Simulation summary

When non-crystalline SiO₂–B₂O₃–Al₂O₃ (67.5 mol% SiO₂, 23.8 mol% B₂O₃, 8.6 mol% Al₂O₃) is calculated with r²SCAN+rVV10 (remark: a learned potential made the glass; the cells have voids), the harmonic heat capacity (500 K) is 1.05 J/(g K) and the harmonic heat capacity (600 K) is 1.12 J/(g K).

When amorphous Al40Si30Y30 oxynitride with 12% N is calculated with r²SCAN+rVV10 (remark: a learned potential made the glass), the harmonic heat capacity (500 K) is 0.759 J/(g K) and the harmonic heat capacity (600 K) is 0.797 J/(g K).